Calculated properties

Compound & Space group & Case & Functional & Result \\
\hline
InP & No. 216 & P recoil, primary knock-on atom with 4 bonds to In, directed along [-0.2 -1 -0.57], 29° from head-on with a bonded neighbor, aimed 1.2 Å wide of the In atom 2.2 Å ahead, 144-atom system at 0 K & r²SCAN molecular dynamics & max. KE of any other atom (E_PKA = 6.91 eV) 1.6 eV; max. KE of any other atom (E_PKA = 8.29 eV) 1.9 eV; max. KE of any other atom (E_PKA = 9.95 eV) 2.3 eV; max. KE of any other atom (E_PKA = 11.9 eV) 2.6 eV; max. KE of any other atom (E_PKA = 13.1 eV) 2.9 eV; max. KE of any other atom (E_PKA = 14.3 eV) 3.1 eV \\
AlN & No. 186 & Al recoil, wurtzite, coordinated by 4 N, 192-atom supercell at 0 K, recoil direction about 3° from [10-10] and 59° from the direction to a bonded neighbor, impact parameter 0.5 Å with the N atom 3.6 Å ahead & r²SCAN molecular dynamics & max. KE of any other atom (E_PKA = 35.7 eV) 5.4 eV; max. KE of any other atom (E_PKA = 42.8 eV) 8.2 eV; max. KE of any other atom (E_PKA = 51.4 eV) 11.8 eV; max. KE of any other atom (E_PKA = 61.6 eV) 16.4 eV; max. KE of any other atom (E_PKA = 74 eV) 22.3 eV; max. KE of any other atom (E_PKA = 88.7 eV) 29.1 eV \\
Sb₂Te₃ & - & Te recoil, tetradymite structure, 6-fold coordinated by Sb, 140-atom supercell at 0 K, r2SCAN+rVV10 lattice constants, recoil ~3° from [11-20] and 45° from a bond direction, impact parameter 0.2 Å with the Te atom 4.3 Å ahead & r²SCAN molecular dynamics & max. KE of any other atom (E_PKA = 6.91 eV) 0.9 eV; max. KE of any other atom (E_PKA = 9.95 eV) 1.7 eV; max. KE of any other atom (E_PKA = 11.9 eV) 2.9 eV; max. KE of any other atom (E_PKA = 14.3 eV) 4.7 eV; max. KE of any other atom (E_PKA = 17.2 eV) 7.2 eV; max. KE of any other atom (E_PKA = 20.6 eV) 10.3 eV \\
ZnGaInO₄ & - & O recoil, layered, Ga/Zn-ordered structure, axes b < a < c, bonded to 3 In and 1 Zn, 182-atom cell at 0 K, kicked about 3° off [001], 60° from pointing at a bonded neighbour, on a line that passes 1.7 Å from the Zn atom 4.1 Å ahead & r²SCAN molecular dynamics & max. KE of any other atom (E_PKA = 11.9 eV) 0.8 eV; max. KE of any other atom (E_PKA = 13.1 eV) 0.9 eV \\
Si₃N₄ & - & Si recoil, structure: β-Si₃N₄, coordination: 4 N, cell: 182 atoms, temperature: 0 K, knock-on direction: approx. 3° off [0001], angle from direction to a bonded neighbor: 31°, impact parameter: 0.1 Å to Si 2.9 Å ahead & r²SCAN molecular dynamics & max. KE of any other atom (E_PKA = 42.8 eV) 9.4 eV; max. KE of any other atom (E_PKA = 51.4 eV) 10.9 eV; max. KE of any other atom (E_PKA = 61.6 eV) 13.7 eV; max. KE of any other atom (E_PKA = 74 eV) 18.2 eV; max. KE of any other atom (E_PKA = 88.7 eV) 24.8 eV; max. KE of any other atom (E_PKA = 97.2 eV) 28.4 eV \\
MgO & No. 225 & Mg recoil, [-1 0.09 0.76] knock-on in a 184-atom cell at 0 K, 6-fold coordinated by O, launched 37° from the vector to a bonded neighbour, initial line of flight passing 0.5 Å from the Mg atom 2.9 Å ahead & r²SCAN molecular dynamics & max. KE of any other atom (E_PKA = 11.9 eV) 2.0 eV; max. KE of any other atom (E_PKA = 17.2 eV) 3.8 eV; max. KE of any other atom (E_PKA = 20.6 eV) 5.4 eV; max. KE of any other atom (E_PKA = 24.8 eV) 7.7 eV; max. KE of any other atom (E_PKA = 29.7 eV) 10.8 eV; max. KE of any other atom (E_PKA = 35.7 eV) 15.0 eV \\
GaP & No. 216 & P recoil, 4 Ga nearest neighbours, 144-atom supercell at 0 K, initial velocity ~3° from [111] and 68° from the vector to one of those neighbours, aimed to miss the Ga atom 4.0 Å ahead by 2.0 Å & r²SCAN molecular dynamics & max. KE of any other atom (E_PKA = 6.91 eV) 1.7 eV; max. KE of any other atom (E_PKA = 8.29 eV) 1.9 eV; max. KE of any other atom (E_PKA = 9.95 eV) 2.5 eV; max. KE of any other atom (E_PKA = 10.9 eV) 2.5 eV; max. KE of any other atom (E_PKA = 11.9 eV) 1.7 eV; max. KE of any other atom (E_PKA = 13.1 eV) 1.4 eV \\
GaSb & No. 216 & Ga recoil, [-1 1 0.2] knock-on in a 144-atom cell at 0 K, 4-fold coordinated by Sb, launched 43° from the vector to a bonded neighbour, initial line of flight passing 0.6 Å from the Ga atom 4.3 Å ahead & r²SCAN molecular dynamics & max. KE of any other atom (E_PKA = 6.91 eV) 1.1 eV; max. KE of any other atom (E_PKA = 7.57 eV) 1.0 eV; max. KE of any other atom (E_PKA = 8.29 eV) 1.1 eV \\